Computed values

- Tl<sub>2</sub>Ag(CO<sub>3</sub>)<sub>2</sub> [C2/m]: DFT (r2SCAN) mean Bader charge (Tl) 0.83 e, mean Bader charge (Ag) 0.99 e, mean Bader charge (C) 2.32 e, mean Bader charge (O) -1.22 e